DFT results

the aqueous cleavage of the Si-O bond of Si(NH2)(OH)2-OSiH3 (a cluster model of silicon oxynitride) by OH⁻ with N(CH3)4⁺, 3 further explicit waters, etchant at 1 mol/L, its parts already together, associative path by ωB97M-V/C-PCM//B3LYP-D4 (remark: this method missed its lab check) => ΔG(isolated reactants → Si–O cleavage TS4) at 25 °C 27.7 kJ mol⁻¹, free energy of the product complex with respect to the isolated reactants at 25 °C -25.8 kJ mol⁻¹
*IrF6 → *IrF5 + *F over Ir(100) by harmonic transition-state theory on RPBE//rev-vdW-DF2 => 200 °C forward rate constant, log10(k/s⁻¹) 12.5, 300 °C forward rate constant, log10(k/s⁻¹) 12.5, 400 °C forward rate constant, log10(k/s⁻¹) 12.6, log₁₀(k_−1/s⁻¹), reverse step, per site with θ = 1 for each reacting adsorbate, T = 300 °C 1.6, log10 of the reaction probability per gas-surface collision at 300 °C 0.0
InSb (space group F-43m) doped with 2.3×10²⁰ cm⁻³ S occupying 1.56% of the Sb sublattice, periodic dopant array, charge state q = 0, cell fixed to the undoped r2SCAN+rVV10 lattice, no SOC by LAK on r2SCAN geometries (remark: the same calculation in HSE06 missed its lab check) => calculated doped-minus-undoped band gap difference using the host-like band edges -0.113 eV
Ti diffusion along the Σ5 (210)[001] symmetric tilt grain boundary in fcc Rh by PBEsol (remark: the same calculation in r2SCAN missed its lab check) => energy change on segregation from the lowest-energy site in bulk Rh (negative if energetically favourable) -0.08 eV
transition state for diffusion of O into the Si/Ti-terminated C54-TiSi2(131) surface, axes a < b < c, the most weakly bound atom of an adsorbed layer of 5.4 O atoms/nm² (4 per cell), with the others left on the surface, between its most stable site up to 2.15 Å deep and that 2.15 to 4.3 Å deep by rev-vdW-DF2 => vertical position of O above the clean surface's outermost atoms -2.44 Å, distance between O and the closest Si atom 1.75 Å, distance between O and the closest Ti atom 2.00 Å, nearest-neighbor O–O distance between this atom and the rest of the layer 3.69 Å, atoms-in-molecules (AIM) charge of oxygen -1.65 e
Fd-3m diamond containing 5.5×10²¹ cm⁻³ of substitutional Ge (3.12% of all C sites), periodically repeated neutral dopants, lattice constants fixed at the undoped r2SCAN values, no SOC by r2SCAN (remark: not checked against measurements) => CB group velocity divided by that of the pristine host, corrected for supercell folding and taken at the level one electron per impurity atom would reach 0.97, unfolded conduction-band spectral weight at the Fermi level expected for one electron per dopant 89 %, germanium admixture in the conduction band at the level reached if each dopant gave one electron 7.1 %, replaced-atom character of the undoped conduction band at the energy corresponding to a filling of one electron per dopant 3.1 %
bare Ru(10-10) following sulfur adsorption, 13.1 × 10¹⁴ cm⁻² S added, surface unit cell of 0.92 nm² by r2SCAN+rVV10 (remark: a rebuilt layer, which a real surface needn't reach; from a provisional projection; r2SCAN+rVV10's magnetism here may be an artefact) => ICOHP prior to modification, averaged over the intact Ru–Ru back bonds of a lifted surface Ru that ends up bound to 4 added S -1.61 eV, ICOHP averaged over the remaining back bonds to Ru after the modification step, for a lifted surface Ru bonded to 4 of the added S atoms -1.04 eV
hydroxylated monoclinic ZrO2(-111), with 4.5 bridging OH per nm², O atom (in C6H17HfN2O; bonded to H and Hf, and to Zr of the surface) of the adsorbed product of the step O-Hf(NEtMe)3* + H2O → O-Hf(NEtMe)2(OH)* + HNEtMe (earlier: Hf(NEtMe)4 binds at O-H and loses NEtMe as HNEtMe), coverage 0.75 per nm² by r2SCAN ΔSCF on r2SCAN+rVV10 geometries (remark: its lab check passed, but had no case like this; the product may have lower forms) => EB(O 1s) (adsorbate-free surface E_vac = 0, calibrated to one experimental line) 536.78 eV, XPS chemical shift of O 1s from the substrate component 2.12 eV, O 1s CLS in the initial-state approximation, relative to the substrate peak 0.96 eV, screening component of the substrate-referenced oxygen 1s binding-energy shift 1.16 eV
wurtzite zinc monoxide (No. 186), substitutional As impurity at the Zn site (As_Zn), q = +3 by HSE06 (partly with r2SCAN force constants) + T-matrix (remark: not checked against measurements; the defect's scattering is probably a little low; a charged defect's resonance can depend on the cell's size) => first (lowest) phonon-scattering resonance frequency, from phase shifts, whether sharp or broad 2.2 THz
MoO2Br2 on the (321) surface of molybdenum precovered with 16.2 boron atoms per nm², 1.11 nm² surface supercell by rev-vdW-DF2 (remark: this method missed its lab check on clean surfaces; it may split as it lands; an adsorbed state may be short-lived; the search may have missed a lower arrangement of the layer) => E_ads − E_ads(clean surface), positive if weaker 2.99 eV
2H-tungsten(IV) selenide, complex formed by a substitutional N impurity at the Se site and a substitutional P impurity at the Se site (N_Se–P_Se), 2H polytype, at the measured lattice, charge 0, C1 symmetry, local vibrational mode: the 3rd highest of 7 by HSE06 => vibrational frequency in the harmonic approximation 569 cm⁻¹
bixbyite In2O3 (Ia-3), Rh on In's site, charge +2, spin 1, on the In site with 6 O at a mean 2.18 Å, about Ci symmetry, nucleus: O with 1 Rh at 2.02 Å and 3 In at 2.22 to 2.28 Å, 2.02 Å from the atom with the most spin, mean of 2 alike by HSE06 => ¹⁷O isotropic hyperfine coupling constant -0.23 MHz, ¹⁷O anisotropic HFCC A_aniso (A∥ = A_iso + 2A_aniso) -2.29 MHz, oxygen-17 quadrupole coupling constant (QCC) -5.51 MHz, EFG asymmetry parameter η 0.14, spin-up minus spin-down electron count in the atom's Voronoi cell 0.005 electrons
exposed (100) plane of delta-phase ZnCl2, reaction Zn(OH)* + Cl* → Zn vacancy + ZnCl(OH)(g) at a top Zn atom (originally bonded to 4 Cl), surface unit cell of 1.82 nm² by RPBE//r2SCAN+rVV10 (remark: not checked against measurements) => energy required for desorption of the etch product 1.74 eV
O vacancy near the interface of SiO2 on Si0.75Ge0.25(001) strained to Si, 2.0 Å into the amorphous SiO2 from interface 1, total charge 0, reaction: Si-Si + HCl → Si-Cl + H-Si by RPBE (remark: one path at one site in one model; may include a change elsewhere in the stack; not checked against measurements) => forward activation energy 1.02 eV, ETS − EFS 1.89 eV, energy of reaction (final minus initial state) -0.87 eV
ruthenium monoaluminide (No. 221), Ir diffusion by exchange with a vacancy, occupying the Ru lattice site, associated with a missing Ru atom by optB86b-vdW on r2SCAN geometries (remark: not checked against measurements; activation energies built on it missed their lab check) => Em (3D) 2.52 eV, highest saddle-point energy for solute jumps, relative to the most stable solute–vacancy pair 2.52 eV
aqueous cleavage of the Si-Sb bond of Si(OH)3-SbH2 (a cluster model of antimony-doped silicon) by HF, 3 extra explicit H2O, [etchant] = 1 M, associative alternative to the lowest pathway found by LC-ωPBE-D3(BJ)/SMD//B3LYP-D4 (remark: this method missed its lab check) => ΔG‡(25 °C, largest rise from reactants or any earlier minimum) 62.2 kJ mol⁻¹
non-crystalline InGaZnO4 formed by cooling at 3 kelvin per picosecond, O atom (neighbours Ga at 1.86 Å (which has 4 O), Ga at 1.98 Å (6 O), In at 2.19 Å (6 O); 2.5 Å from the defect) at interstitial H (charge -1; as H on metal; nearest metals In at 1.8 Å, Zn at 2.5 Å, Ga at 2.9 Å, In at 3.1 Å and Ga at 3.1 Å) by r2SCAN (remark: not checked against measurements; a learned potential made the glass; usually not the lowest form at this charge; includes a lasting rearrangement of the glass; without the cell's charged background, about 0.2 eV higher per unit of positive charge; with the core hole its sign may differ) => O 1s binding energy shift in the initial-state approximation, relative to the O mean in the pristine film -0.46 eV, ΔEB(O 1s, initial state) with respect to the same site in the defect-free cell -0.89 eV
hafnium zirconate (No. 7), substitutional Mn impurity at the Hf site (Mn_Hf), polar orthorhombic phase, Hf and Zr in alternate (001) planes, charge -1, spin 2, about C1 symmetry, nucleus: Zr with 7 O at 2.04 to 2.25 Å, 3.37 Å from the atom with the most spin by r2SCAN on HSE06 geometries (remark: not checked against measurements) => quadrupolar coupling constant of ⁹¹Zr -22.4 MHz
cubic yttrium sesquioxide (No. 206), complex formed by a substitutional Si impurity at the Y site and a H interstitial defect (Si_Y–H_i), defect charge +1, S = 1/2, Y position (6 × O, d_avg = 2.28 Å), ~C1 point symmetry by PBEsol on HSE06 geometries (remark: this charge is never the stable one) => total spin population on the H atoms 0.24 electrons, total spin population on the O atoms 0.38 electrons, total spin population on the Si atoms 0.35 electrons, total spin population on the Y atoms 0.04 electrons
amorphous In-Zn oxide (In:Zn = 1:5), Zn atom (bonded to 4 O; 3.98 Å from the defect) at an O vacancy (charge +2; the missing O was bonded to 4 Zn; nearest metals Zn at 2.0 Å, Zn at 2.1 Å, Zn at 2.3 Å, Zn at 2.5 Å and Zn at 3.3 Å) by LAK on r2SCAN geometries (remark: such values missed their lab check; a learned potential made the glass; includes a lasting rearrangement of the glass) => ⁶⁷Zn C_Q 7.5 MHz
α-cristobalite SiO2(101) surface with 4.9 single silanol groups per nm², band of the torsion of OH bonded to Si (one mode per cell) at the reacting site after the step O-H* + Mo(NMe2)4 → O-Mo(NMe2)3* + HNMe2, 1.6 nm² supercell by r2SCAN+rVV10 (remark: the product may have lower forms) => fraction of the band's vibrational character from the assigned motion 79 %
gaseous Ni(OH)(iPr-amd)⁺, quartet, cation of: (N,N'-diisopropylacetamidinato)(hydroxo)nickel by PBE0-D3(BJ)//ωB97X-D3(BJ) (remark: the doublet is spin-contaminated, so the true gap may differ much; a ground state's spin is unsure) => electronic energy of the doublet relative to the quartet 0.09 eV
Ni substituting for Al at the Σ5 (310)[001] symmetric tilt grain boundary in L12 Al3Sc, 1.89 solutes per nm² of boundary by LAK + Landauer transport (remark: the same calculation in r2SCAN missed its lab check on pure metals' clean boundaries; may not be converged) => change in specific resistance relative to the clean grain boundary 0.17 fΩ m², ASR (area-specific resistance) 1.97 fΩ m², average electron reflection coefficient 53.3 %, Landauer G/A 0.2697 ×10¹⁵ S/m²
short-circuited capacitor of tetragonal P4mm PbTiO3(001) with VN(001) electrodes, 16 cation planes thick, ending in TiO2 below and PbO above, rock-salt VN strained to fit the film, abrupt single-domain model, polarized toward the top interface by LDA on r2SCAN+rVV10 geometries (remark: the same calculation in HSE06 missed its lab check; the electrode is strained by up to 5.3%; sensitive to spin; carriers spilled into the film in r2SCAN+rVV10, so barriers and fields reflect a pinned band edge, not the interface; electrons in the film probably pin an interface's barrier) => n-type Schottky barrier with polarisation pointing away from the interface 0.02 eV, n-type Schottky barrier with polarisation pointing towards the interface -0.13 eV, hole injection barrier at the electrode from which the polarization points away 1.62 eV, Schottky barrier for holes ΦBp (P toward the contact) 1.77 eV